Computed values

a collision-limit estimate on ωB97M-V//PBE0-D3(BJ) predicts that the gas-phase reaction ZrF4(SMe2) → ZrF4 + Me2S (remark: not checked against measurements) has an upper bound on log10(k∞/s⁻¹) at 200 °C of 9.8, an upper bound on log10(k∞/s⁻¹) at 300 °C of 11.1 and an upper bound on log10(k∞/s⁻¹) at 400 °C of 12.0.